Simulation summary

| Formula | Symmetry | System | Theory | Remark | Electron affinity [eV] |
|---|---|---|---|---|---|
| CdGeN2 (1 1 0) surface | I-42d, No. 122 | thickness t = 6.9 Å | r2SCAN meta-GGA | - | 4.46 |
| PbTe2 | Pnnm | (001) surface, 11.8 Å film | r2SCAN meta-GGA | - | 4.19 |
| W2S3Te | - | Se on the S site (SeS) (site 2 of 3) in a sheet, 4.17% Se doping | r²SCAN+rVV10 | doubtful | 4.35 |
| HgSnCs2Br6 (11-20) surface | R-3, No. 148 | thickness t = 12.0 Å | DFT (PBEsol) | - | 4.61 |
| PdRb2F6 (1 1 1) surface | Fm-3m, No. 225 | thickness t = 9.9 Å | sX-LDA | - | 4.55 |
| CrCu2Se4 | - | Ga on the Cu site (GaCu) in a sheet, on 1 of 8 sublattice sites | HISS | doubtful | 5.58 |
| Ti2N2O | Cmc21 | (010) surface, 12.0 Å film | DFT (PBEsol) | - | 2.63 |
| SnGe (10-10) surface | P6_3mc, No. 186 | d_slab = 11.2 Å, hydrogen termination | r2SCAN meta-GGA | - | 3.82 |
| CsSbF4 (1 0 0) surface | C2, No. 5 | thickness t = 7.5 Å | r2SCAN meta-GGA | - | 2.16 |
| WCaO4 (1 0 0) surface | I4_1/amd, No. 141 | thickness t = 7.4 Å | r2SCAN meta-GGA | - | 2.88 |
| B4PAsSb2 (11-20) surface | R3m, No. 160 | thickness t = 8.7 Å | DFT-LDA | - | 4.85 |
| TlRbCsSb (1 0 0) surface | Imm2, No. 44 | thickness t = 9.2 Å | HISS | - | 1.58 |
| InZnNO (0 1 0) surface | Pmc2_1, No. 26 | thickness t = 5.8 Å | r²SCAN+D4 | doubtful: the cells may differ in a second way, such as a distortion that only some of them made, so their differences needn't come from the stated change | 4.37 |
| CdHg2Te3 | F222 | (110) surface, 6.0 Å film | DFT (PBEsol) | - | 4.35 |
| tetragonal BiOBr | P4/nmm, No. 129 | two-dimensional structure, 1L nanosheet | r²SCAN+rVV10 | - | 4.72 |
| AgPSe | Pnma | (100) surface, 6.1 Å film | HISS+SOC | doubtful | 4.71 |
| SnMgK2Te4 (1 0 0) surface | I-42m, No. 121 | thickness t = 12.8 Å | SOGGA | - | 4.15 |
| CeCs2Cl6 (0001) surface | P-3m1, No. 164 | thickness t = 6.0 Å | N12-SX | - | 3.70 |
| GaZn2PN4 (1 0 0) surface | I-4, No. 82 | thickness t = 4.5 Å | HSEsol | - | 4.41 |
| Si2CGe (1 0 0) surface | Fmm2, No. 42 | thickness t = 3.5 Å | DFT (PBEsol) | - | 4.54 |
| ScSb5Se3Te6 | Cm, No. 8 | two-dimensional structure, 2 monolayers | r²SCAN+D3(BJ) | doubtful | 4.58 |
| SnKH (1 0 0) surface | Ama2, No. 40 | thickness t = 11.7 Å | r2SCAN meta-GGA | - | 2.64 |
| Mn2SnF6 | P-31m | (11-20) surface, 8.3 Å film | HSE06 hybrid DFT | - | 2.04 |
| LiPF6 (0 0 1) surface | Fm-3m, No. 225 | thickness t = 14.6 Å | optB88-vdW | - | 2.45 |
| MgCd3SSe3 | Cm | (010) surface, 10.6 Å film | DFT (PBEsol) | - | 4.19 |
| Pb6Se5Te (10-10) surface | P-3m1, No. 164 | thickness t = 7.5 Å | rSCAN | - | 4.15 |
| SnZrCa2S6 (0 1 0) surface | P2_1/c, No. 14 | thickness t = 7.0 Å | r2SCAN meta-GGA | - | 4.59 |
| Tl2O2ClBr | Pmm2, No. 25 | two-dimensional structure, 1L nanosheet | MS1 | doubtful | 6.29 |
| CdK2GeSe4 (1 0 0) surface | I-4, No. 82 | thickness t = 11.3 Å | r2SCAN meta-GGA | - | 3.62 |
| AlCd2AgO4 (1 0 0) surface | I-42m, No. 121 | thickness t = 7.6 Å | HSE06 hybrid DFT | - | 5.83 |
| CoTeBr | C2/m, No. 12 | two-dimensional structure, 3 monolayers | r²SCAN+rVV10 | - | 4.49 |
| FeTeO3F (0 0 1) surface | P2_1/c, No. 14 | thickness t = 18.5 Å | HSE06 hybrid DFT | not the ground state | 4.11 |